compound, space group, system, functional, remark, result, measured
Ga2Ni3Mn, P-3m1, -, r2SCAN, without LO-TO splitting, highest Γ-point phonon frequency 265 cm⁻¹, -
Hf2Ti3Ge4, P21/c, "(010) surface, 13.7 Å film", PET-OMAD-S (machine-learned potential), -, surface energy σ 2.17 J m-2, -
YAu4Zn3, R-3m, "Sc substituting for Y, 1 in 4", r2SCAN, -, unit cell dimension a 4.413 Å; c lattice constant 25.21 Å; mean dopant-site bond length (CN = 14) 3.180 Å; lattice volume change on a per-atom basis -1.483 %, -
MgGa2GeO6, C2/c, "(100) surface, 8.3 Å film", SevenNet-l3i5+D3(BJ) (machine-learned potential), -, surface energy σ 0.44 J m-2, -
Ti3ZrGe3Si5, P2, "In incorporated on the Ge sublattice (InGe) (next to 2 Ge, 3 Si, 3 Ti and 2 Zr), 1/9 substitution", SOGGA, doubtful: it includes the strain energy of another functional's geometry, substitution energy 1.62 eV, -
BaPdGe2, R-3m, "(11-20) surface, 4.3 Å film", r2SCAN, doubtful, workfunction 3.00 eV, -
TiS2I2, -, "Sb incorporated on the S sublattice (SbS) (site 1 of 2) in a sheet, 1/12 substitution", r2SCAN+D3(BJ), doubtful, EA 4.97 eV, -
TaSn2TiSe8, P2/m, -, r2SCAN+D3(BJ), -, ΔHf -0.73 eV per atom, -
LuScTa2O8, P2, "Zr substituting for Ta (site 2 of 2), 1 in 4", PBEsol, -, substitution energy 1.31 eV, -
MnYSiN(100) surface, P4/nmm, 5.4 Å thick, HSE06, -, magnetization M 0.88 μB per atom, -
Ti2CrRh, P4/mmm, "(110) surface, 8.5 Å film", r2SCAN+rVV10, -, D(E) averaged from about 0.2 eV below to about 0.2 eV above EF 0.802 states/eV per atom; spin polarisation in the vicinity of the Fermi level -54.91 %; maximum local spin moment 3.190 Bohr magnetons, -
Ga3InAs4, P3m1, -, HSE06, -, calculated largest spacing between adjacent energy levels near the Fermi level 0.770 eV; calculated occupied-unoccupied gap 0.770 eV, "In0.25Ga0.75As (alloy, F-43m): band gap 1.18 eV (film, strained on GaAs, optical measurement)"